Relaxed structures from a DFT study of an O vacancy near the interface of orthorhombic HfO2(100) on amorphous SiO2

They can include metastable forms and reference structures, such as a clean host or a free molecule. Learned potentials proposed many of the starting structures, and made any amorphous part.

A periodic cell (Hf100O347Si74), relaxed in HSE06:
521
Lattice="11.312 11.2991 0 -11.2096 11.2991 0 0 0 25.829" pbc="T T T"
O -0.112 10.222 0.044
O -1.563 19.271 0.011
O -0.041 21.516 0.02
O -4.494 12.38 0.148
O 2.921 17.314 0.137
O 2.874 5.997 0.158
O 4.938 7.633 0.213
O -6.329 7.653 0.215
O 6.757 12.371 0.159
O 0.334 6.758 0.314
O 7.237 8.84 0.259
O -4.026 8.851 0.266
O -1.937 13.212 0.299
O 9.321 13.201 0.279
O 0.396 18.066 0.319
O -8.819 10.922 0.37
O 2.432 10.904 0.376
O -6.343 15.442 0.42
O 4.917 15.449 0.427
Hf -2.193 4.114 0.944
Hf 1.083 4.946 0.931
Hf -8.812 13.131 0.923
Hf 2.442 13.127 0.954
Hf -2.13 15.416 0.952
Hf 1.145 16.263 0.964
Hf -7.719 9.306 1.093
Hf 3.541 9.283 1.07
Hf -0.015 8.566 1.185
Hf 0.044 19.874 1.183
Hf 4.62 5.869 1.288
Hf -4.456 10.69 1.26
Hf 6.805 10.674 1.261
Hf 4.662 17.181 1.277
Hf -3.071 7.377 1.394
Hf -0.793 11.907 1.438
Hf 10.475 11.907 1.418
Hf -5.33 14.092 1.353
Hf 5.925 14.091 1.357
Hf -3.013 18.678 1.4
O 8.758 10.708 1.745
O -0.402 3.699 1.835
O -2.509 10.711 1.755
O -6.99 12.899 1.77
O 4.268 12.905 1.788
O -0.342 15.005 1.849
O -4.714 6.189 1.874
O 1.848 8.425 1.886
O -4.655 17.488 1.877
O 1.904 19.727 1.895
O 0.942 1.094 2.431
O 2.011 3.396 2.41
O -5.947 10.054 2.4
O 5.306 10.054 2.396
O -3.538 14.624 2.419
O 7.717 14.621 2.415
O 2.062 14.686 2.441
O -1.38 7.902 2.546
O 0.988 12.389 2.451
O -2.411 5.59 2.568
O -7.11 7.877 2.644
O 4.147 7.88 2.635
O -2.354 16.893 2.574
O 3.252 16.862 2.641
O -1.322 19.206 2.551
O 3.217 5.568 2.66
O -0.271 10.186 2.672
O -4.752 12.318 2.721
O 6.51 12.311 2.725
O -0.213 21.492 2.662
O 0.719 6.12 2.937
O 0.771 17.421 2.942
O -3.783 8.636 2.983
O 7.477 8.651 2.975
O -8.245 10.681 3.005
O 3.011 10.687 3.018
O -5.916 15.298 3.026
O 5.342 15.296 3.035
O -1.493 1.622 3.099
O -1.443 12.925 3.113
Hf 0.26 2.838 3.594
Hf -4.232 5.096 3.638
Hf 2.412 7.294 3.602
Hf -6.62 11.81 3.591
Hf 4.638 11.809 3.596
Hf 0.31 14.137 3.611
Hf -4.177 16.395 3.639
Hf 2.466 18.594 3.608
Hf -2.025 9.655 3.707
Hf 9.241 9.661 3.701
Hf 3.42 4.058 4.006
Hf -0.995 6.274 4.007
Hf -5.626 8.556 3.959
Hf 5.63 8.558 3.954
Hf -10 10.837 3.968
Hf 1.257 10.832 3.976
Hf -3.291 13.108 4.016
Hf 7.972 13.107 4.011
Hf 3.472 15.356 4.008
Hf -0.944 17.58 4.013
O -7.724 13.265 4.449
O -0.958 4.221 4.512
O -5.456 6.5 4.48
O 5.807 6.503 4.475
O 1.251 8.75 4.5
O -3.19 11.058 4.525
O 8.075 11.059 4.525
O 3.542 13.267 4.464
O -0.904 15.526 4.521
O 1.307 20.053 4.5
O 0.514 1.285 5.001
O -1.728 8.072 5.042
O -6.212 10.319 5.008
O 5.049 10.318 5.011
O 0.563 12.583 5.017
O 7.326 14.857 5.047
O -1.676 19.377 5.041
O 2.74 5.805 5.107
O -3.934 14.859 5.05
O 2.795 17.103 5.105
O 1.671 3.537 5.201
O -2.825 5.806 5.198
O -7.331 8.052 5.244
O 3.929 8.052 5.235
O -0.587 10.337 5.248
O 1.724 14.836 5.215
O -2.771 17.107 5.197
O -0.531 21.639 5.241
O -5.049 12.596 5.306
O 6.215 12.595 5.31
O 0.172 6.511 5.717
O -4.335 8.795 5.675
O 6.925 8.795 5.67
O -8.799 11.049 5.704
O 2.459 11.048 5.711
O 9.183 13.325 5.747
O -6.554 15.55 5.71
O 4.706 15.551 5.719
O 0.23 17.815 5.719
O -2.08 13.324 5.752
Hf -2.194 4.072 6.277
Hf 4.553 6.322 6.259
Hf 0.071 8.596 6.251
Hf -4.435 10.853 6.264
Hf 6.826 10.851 6.263
Hf -8.916 13.092 6.255
Hf 2.346 13.092 6.263
Hf -2.139 15.372 6.279
Hf 4.605 17.62 6.266
Hf 0.127 19.899 6.251
Hf 1.357 5.113 6.643
Hf -3.178 7.398 6.583
Hf -7.624 9.642 6.6
Hf 3.635 9.64 6.597
Hf -0.89 11.927 6.6
Hf 10.372 11.929 6.593
Hf -5.375 14.17 6.649
Hf 1.41 16.413 6.65
Hf -3.125 18.7 6.579
Hf 5.883 14.168 6.652
O -4.866 6.211 7.11
O 1.911 8.523 7.124
O -4.811 17.507 7.102
O 1.962 19.831 7.134
O -0.366 3.962 7.159
O -2.623 10.791 7.164
O 8.639 10.793 7.16
O -7.098 13.04 7.174
O 4.162 13.038 7.181
O -0.312 15.264 7.165
O 0.826 1.137 7.566
O -1.401 7.931 7.625
O -5.87 10.207 7.628
O 5.391 10.206 7.633
O 0.879 12.435 7.58
O -1.347 19.233 7.622
O 3.142 5.642 7.672
O -3.6 14.729 7.703
O 7.657 14.729 7.701
O 3.194 16.946 7.68
O -2.52 5.667 7.817
O 4.261 7.944 7.832
O -7 7.95 7.845
O -0.266 10.175 7.8
O -2.461 16.967 7.811
O -0.213 21.475 7.796
O 1.985 3.378 7.903
O -4.71 12.459 7.945
O 6.547 12.456 7.949
O 2.035 14.681 7.916
O 0.765 6.24 8.332
O -3.763 8.531 8.325
O 7.5 8.535 8.316
O 0.821 17.543 8.338
O -1.521 1.74 8.414
O -8.19 10.783 8.361
O 3.067 10.78 8.358
O -1.468 13.042 8.415
O -5.969 15.241 8.411
O 5.288 15.242 8.419
Hf 0.184 2.87 8.919
Hf -4.346 5.199 8.894
Hf 2.496 7.398 8.852
Hf -2.07 9.699 8.86
Hf 9.193 9.702 8.853
Hf -6.484 11.94 8.928
Hf 4.77 11.94 8.933
Hf 0.236 14.17 8.927
Hf -4.285 16.496 8.885
Hf 2.553 18.703 8.866
Hf -10.038 10.773 9.13
Hf 1.22 10.783 9.132
Hf -1.092 6.392 9.165
Hf -1.035 17.696 9.163
Hf 3.416 4.015 9.328
Hf -5.582 8.672 9.281
Hf 5.678 8.673 9.266
Hf -3.307 13.216 9.332
Hf 7.95 13.219 9.328
Hf 3.465 15.326 9.341
O 1.212 8.732 9.64
O -5.59 6.577 9.681
O 5.684 6.58 9.669
O 1.258 20.025 9.65
O -0.989 4.327 9.811
O -0.925 15.631 9.815
O -3.013 11.219 9.946
O 8.25 11.221 9.948
O -7.686 13.248 9.973
O 3.572 13.255 9.974
O 0.649 1.214 10.07
O 0.686 12.52 10.088
O 2.727 5.809 10.229
O -1.698 8.135 10.214
O -6.093 10.444 10.213
O 5.136 10.434 10.226
O 2.771 17.121 10.246
O -1.646 19.436 10.204
O -0.591 10.34 10.335
O -0.543 21.64 10.329
O -2.883 5.951 10.381
O -3.927 15.005 10.391
O 7.322 15.002 10.388
O -2.827 17.249 10.362
O -7.388 8.182 10.532
O 3.871 8.164 10.5
O 1.599 3.527 10.588
O -5.04 12.759 10.598
O 6.21 12.75 10.594
O 1.654 14.832 10.612
O -4.283 8.922 10.948
O 6.969 8.927 10.932
O 0.006 6.539 10.992
O -6.565 15.587 11.03
O 4.681 15.599 11.043
O 0.05 17.842 11.007
O -2.158 2.204 11.134
O -9.011 10.8 11.112
O 2.263 10.818 11.096
O -2.096 13.501 11.135
Hf 4.449 6.377 11.407
Hf 0.125 8.631 11.411
Hf 4.487 17.696 11.431
Hf 0.169 19.937 11.418
Hf -2.256 4.261 11.476
Hf -9.042 12.836 11.482
Hf 2.217 12.85 11.492
Hf -2.192 15.563 11.47
Hf -4.553 10.927 11.641
Hf 6.701 10.93 11.641
Hf 9.981 11.705 11.645
Hf -1.263 11.707 11.656
Hf 1.235 5.25 11.82
Hf -3.059 7.534 11.827
Hf 1.279 16.555 11.846
Hf -3.016 18.835 11.798
O -4.907 6.353 12.146
Hf 5.936 14.343 12.084
Hf -5.299 14.351 12.086
O -4.847 17.626 12.134
O 1.819 8.206 12.266
Hf 3.344 9.463 12.266
O 1.852 19.514 12.3
Hf -7.954 9.479 12.361
O -0.443 3.979 12.484
O -0.393 15.274 12.504
O 0.281 1.476 12.562
O 8.427 11.046 12.568
O -2.825 11.051 12.566
O 0.34 12.776 12.592
O 3.015 5.779 12.796
O 3.048 17.109 12.822
O -1.371 19.479 12.841
O -1.386 8.149 12.859
O -0.301 10.281 12.908
O -7.76 12.26 12.942
O 3.512 12.314 12.941
O -2.439 17.097 12.94
O -0.262 21.594 12.902
O -2.504 5.783 12.973
O 5.16 10.36 13.042
O 4.608 7.712 13.125
O -6.091 10.351 13.061
O -5.133 12.563 13.09
O 6.124 12.563 13.098
O 1.902 3.259 13.214
O -6.664 7.724 13.17
O -3.734 15.101 13.22
O 7.498 15.091 13.196
O 1.946 14.572 13.26
Si 0.288 2.859 13.371
Si 0.336 14.16 13.403
Si 6.088 7.2 13.541
O -3.985 8.246 13.532
O 7.268 8.246 13.506
O -6.677 14.688 13.547
Si -5.177 7.211 13.561
O 4.59 14.72 13.567
O 0.812 5.826 13.742
Si -6.424 11.81 13.751
Si 4.827 11.81 13.751
O 0.847 17.124 13.769
Si -0.932 9.241 13.994
Si -0.931 20.569 13.981
Si -3.469 5.133 14.127
O 2.734 9.835 14.14
Si -3.38 16.465 14.122
O -8.573 9.829 14.242
Si 3.159 3.483 14.343
Si 2.289 6.094 14.283
Si 2.319 17.414 14.318
Si 3.22 14.808 14.369
O -4.799 5.989 14.599
O -4.733 17.291 14.591
O -0.235 2.661 14.831
O 0.342 8.687 14.798
O 0.33 19.974 14.776
O -0.222 13.952 14.855
O 2.89 4.855 15.138
Si 1.915 8.892 15.14
O -2.053 9.56 15.115
O 9.183 9.597 15.127
O 2.57 7.407 15.152
O 2.95 16.183 15.161
O 2.55 18.716 15.222
Si 1.873 20.196 15.222
O -6.444 11.975 15.377
O 4.807 11.965 15.38
O -8.371 13.618 15.426
O -2.607 4.948 15.478
O 2.926 13.658 15.472
O -2.471 16.385 15.452
O -10.968 11.514 15.907
O 0.429 11.571 15.968
Si -0.238 1.73 16.149
Si -0.199 13.033 16.182
Si -7.131 13.119 16.329
O -1.753 7.301 16.432
Si 4.164 13.12 16.353
O 9.515 12.926 16.546
O 5.147 14.415 16.539
O -6.207 14.46 16.49
O -1.569 18.712 16.544
Si -2.032 8.894 16.605
O -1.752 12.828 16.58
Si -1.868 5.718 16.71
O 1.849 9.498 16.658
Si -1.762 17.118 16.723
Si -1.836 20.328 16.666
O 1.644 20.767 16.75
O -0.473 4.952 17.01
Si 0.613 10.426 17.124
O -0.399 16.307 17.062
Si 0.282 21.628 17.067
O -3.76 14.378 17.224
O 0.588 2.574 17.258
O 0.578 13.896 17.303
O -3.453 9.113 17.405
O -0.783 9.61 17.372
O 7.545 14.297 17.444
O 7.948 9.216 17.514
Si -5.209 14.895 17.682
O -7.555 12.688 17.839
Si -2.585 13.462 17.805
Si 6.085 14.846 17.782
O 3.715 12.693 17.858
Si 8.794 13.417 17.892
Si -0.154 3.762 18.075
O -2.622 5.523 18.112
Si -0.18 15.078 18.106
O -5.133 16.465 18.092
O -2.594 16.874 18.069
O 6.154 16.426 18.153
O -10.913 11.252 18.422
O 0.968 11.238 18.482
O -1.475 3.049 18.716
O 8.344 12.104 18.695
O -3.249 12.275 18.66
O -1.554 14.387 18.652
Si -4.174 8.879 18.863
Si 7.1 8.913 18.899
Si -3.916 5.777 19.007
O -5.678 14.07 18.986
Si -3.892 17.101 18.958
O -5.792 9.012 19.13
O 5.471 9.046 19.141
O 5.568 14.038 19.075
O 0.744 4.309 19.272
O -3.93 7.351 19.28
O 7.3 7.368 19.258
Si 4.262 13.136 19.336
Si -6.971 13.16 19.295
O 0.69 15.54 19.359
O 1.264 6.893 19.65
O 1.318 18.111 19.634
O -3.486 9.932 19.878
Si 0.332 10.923 19.932
O -1.216 11.254 19.907
Si -2.794 11.385 19.924
O 0.653 20.586 19.892
O 7.72 9.911 20.007
Si 0.282 22.137 19.981
O 0.532 9.352 20.114
Si 8.483 11.321 20.091
O 4.709 11.818 20.125
O -6.494 11.857 20.093
Si 1.186 5.422 20.323
O -7.933 13.965 20.338
O -3.803 5.046 20.438
O -8.17 8.636 20.352
O 3.082 8.702 20.358
O 3.322 13.95 20.393
O -3.765 16.349 20.374
Si 1.182 16.672 20.363
Si 1.551 8.211 20.55
Si -6.57 8.75 20.549
O 9.995 11.022 20.494
Si 1.604 19.457 20.485
Si 4.688 8.771 20.56
O 2.661 5.115 20.872
O 2.643 16.366 20.938
O -10.126 11.659 21.026
O 0.979 11.78 21.121
O 7.907 12.291 21.208
O -6.126 15.614 21.198
O 5.103 15.687 21.2
O -6.046 7.425 21.317
O 5.188 7.423 21.312
O -3.168 12.175 21.258
Si 3.56 3.899 21.387
Si 3.605 15.193 21.428
O 0.209 5.482 21.621
O -6.218 9.902 21.634
O 0.199 16.803 21.646
O 5.045 9.895 21.677
Si -6.512 11.475 21.667
Si 4.692 11.457 21.705
Si -4.625 15.903 21.661
Si 6.601 15.936 21.706
O 1.069 19.232 22.004
O 1.103 7.889 22.076
O -3.964 14.551 22.224
O -7.924 11.747 22.343
O 3.258 11.691 22.343
O 7.196 14.584 22.328
Si -3.945 12.958 22.398
Si 7.206 12.989 22.441
Si -9.505 11.929 22.489
Si 1.698 11.965 22.539
O -5.432 12.341 22.494
O 5.725 12.362 22.555
O -4.778 5.791 22.84
Si 0.467 6.576 22.798
O -4.713 17.06 22.794
Si 0.48 17.927 22.787
Si -5.804 7.044 22.872
Si 5.461 7.009 22.856
O 3.327 3.661 22.976
O 3.427 14.953 23.025
O 1.372 2.103 23.079
O 1.432 13.441 23.144
O -0.896 6.732 23.646
O 4.086 6.673 23.621
O -10.018 10.87 23.618
O 1.185 10.889 23.648
O 4.123 18.024 23.619
O -5.102 8.248 23.722
O 6.166 8.204 23.719
O -0.865 18.066 23.661
O 1.617 6.176 23.843
O -3.116 12.707 23.768
O 8.093 12.685 23.764
O 1.657 17.555 23.81
Si 2.474 2.826 24.075
Si 2.557 14.137 24.125
Si 2.824 6.931 24.636
Si 2.862 18.272 24.634
O -7.924 13.028 24.914
O 3.35 13.02 24.953
O 2.654 8.456 25.137
Si -1.118 6.423 25.239
Si -5.399 8.691 25.227
Si 5.866 8.667 25.218
Si -10.114 11.06 25.206
Si 1.126 11.065 25.235
Si -1.061 17.729 25.25
O 2.693 19.791 25.153
Si -3.302 13.225 25.258
Si 7.944 13.211 25.258
O 1.848 3.56 25.441
O -0.635 4.777 25.496
O 1.926 14.866 25.489
O -0.568 16.086 25.509
O -6.066 10.111 25.624
O 5.196 10.088 25.611
O -3.794 14.72 25.616
O 7.457 14.709 25.616
O 0.58 1.223 25.73
O -2.665 5.883 25.795
O -1.619 7.966 25.826
O 0.627 12.529 25.763
O -2.605 17.185 25.803
